Calculated properties

| Formula | Symmetry | Theory | Shear modulus [GPa] | Young's modulus [GPa] |
|---|---|---|---|---|
| HfPtGe | Pnma | r²SCAN | 87 | 227 |
| Cs<sub>2</sub>EuF<sub>6</sub> | I4/mmm, no. 139 | r²SCAN | 4 | 12 |